Computed values

crystal, case, functional, remark, ⁷¹Ga C_Q [MHz], electric-field-gradient (EFG) asymmetry η
amorphous InGaZnO4, "Ga atom (with a share of the trapped electrons; neighbours O at 1.85, 1.86 and 1.93 Å; nearest metal Zn at 2.55 Å; 3.03 Å from the defect) at interstitial H (charge -1; as a hydroxyl; nearest metals Zn at 2.5 Å, Zn at 2.5 Å, Ga at 2.7 Å, In at 2.9 Å and Ga at 3.0 Å)", r²SCAN, "such values missed their lab check; a learned potential made the glass; it may ionize in a larger cell; metals trap two of the electrons, and in HSE06 such forms are almost never as stable as charge +1", 13.6, 0.61